DFT results

## a shorted capacitor of wurtzite Al0.67Sc0.33N (0001) between Ti-ended TiB2(0001) electrodes, 8 cation planes thick, ordered alloy with zigzag chains of the rarer cation, AlB2-type TiB2 strained to fit the film, abrupt single-domain model, planes counted from the interface that the polarization points away from
r2SCAN+rVV10 results
remark: not checked against measurements; the electrode is strained by up to 6.8%
out-of-plane polar displacement of cations relative to anions in cation layer 7: 0.53 Å
out-of-plane polar displacement of cations relative to anions in cation layer 8: 0.57 Å